Y2AuCuSi2 in P-6m2, (11-20) surface, 4.2 Å film by HSE06 => theoretical band gap 0.69 eV
CsCNSe in Pnma, (010) surface, 12.7 Å film by r2SCAN => electron affinity 1.05 eV
Ru-Sn compound RuSn4 in Ccce, orthorhombic, (010) surface plane, 11.8 Å thick film by optB86b-vdW => work function φ 4.14 eV
Rh-Pt compound Rh2Pt7 in P-31m, trigonal, (10-10) surface plane, 4.1 Å thick film by r2SCAN => work function φ 5.07 eV
Pd2Ni3 in R-3m, (10-11) surface, 9.0 Å film by MACE-MPA-0 (machine-learned potential) => surface formation energy 1.88 J/m^2
manganese platinum nitride Mn3PtN in P-4m2, tetragonal, neutral helium interstitial, 40 atoms per supercell by PBEsol => density of electronic states g(E) within roughly 0.4 eV on either side of the Fermi level 0.806 states/eV per atom, spin polarisation near the Fermi level 4.75 %, total spin moment per cell 1.726 Bohr magnetons, maximum site-projected spin moment 2.574 Bohr magnetons
TaW2SnS8, neutral S vacancy (next to 2 Sn and 1 W) in a sheet, 36-atom cell by r2SCAN (remark: doubtful) => work function φ 5.53 eV
Sc4CS3 in I4/mmm, tetragonal, (100) surface plane, 7.6 Å thick film by r²SCAN+D3(BJ) (remark: doubtful: it includes the strain energy of another functional's geometry) => surface formation energy 0.92 J/m^2